Calculated properties

Mg2Sc (Cmcm) / r²SCAN / imaginary part of the interband dielectric function at 3 eV 11 / imaginary part of the interband dielectric function at 5 eV 3.8
Mg5Ag2 (C2/c) / r²SCAN / imaginary part of the interband dielectric function at 3 eV 4.7 / imaginary part of the interband dielectric function at 5 eV 1.0
ZnCr4GeC2 (P-6m2) / r²SCAN / imaginary part of the interband dielectric function at 0.5 eV 31 / imaginary part of the interband dielectric function at 0.75 eV 38 / imaginary part of the interband dielectric function at 1 eV 36 / imaginary part of the interband dielectric function at 1.25 eV 35 / imaginary part of the interband dielectric function at 1.5 eV 32 / imaginary part of the interband dielectric function at 2 eV 17
BiInAg6 (Pmm2) / r²SCAN / imaginary part of the interband dielectric function at 3 eV 11 / imaginary part of the interband dielectric function at 5 eV 3.8
Ag6GeO4(SeO4) (I41/amd) / r²SCAN / imaginary part of the interband dielectric function at 3 eV 2.4 / imaginary part of the interband dielectric function at 5 eV 2.9
In4Cu (I4/mmm) / r²SCAN / imaginary part of the interband dielectric function at 3 eV 5.3 / imaginary part of the interband dielectric function at 5 eV 3.1
ZrGe3 (Cmcm) / r²SCAN / imaginary part of the interband dielectric function at 0.5 eV 82 / imaginary part of the interband dielectric function at 0.75 eV 47 / imaginary part of the interband dielectric function at 1 eV 33 / imaginary part of the interband dielectric function at 1.25 eV 31 / imaginary part of the interband dielectric function at 1.5 eV 34 / imaginary part of the interband dielectric function at 2 eV 31
Y2PdCuGa4 (Amm2) / r²SCAN / imaginary part of the interband dielectric function at 0.5 eV 40 / imaginary part of the interband dielectric function at 0.75 eV 30 / imaginary part of the interband dielectric function at 1 eV 41 / imaginary part of the interband dielectric function at 1.25 eV 31 / imaginary part of the interband dielectric function at 1.5 eV 28 / imaginary part of the interband dielectric function at 2 eV 22